V-Rh-Zn-In compound V4Rh4Zn3In (I4mm)
functional: PBEsol
remark: doubtful: the cell and its end members may not have kept one structure
energy of mixing ΔE_mix (reference states: VRhZn and VRhIn, both in space group P4/nmm): 34.82 meV atom⁻¹